Formula, Functional, Hf-Br distance in the transition state (breaking bond) [Å], Magnitude of the transition state's imaginary frequency (rigid slab) [cm-1], Net Bader charge on the adsorbate in the transition state [e], Zero-point correction to the forward barrier [eV]
Hf(NH)Br3(a) → Hf(NH)Br2(a) + Br(a) on HfN(100)-Hf/N, rev-vdW-DF2, 4.28, 23, -1.21, -0.01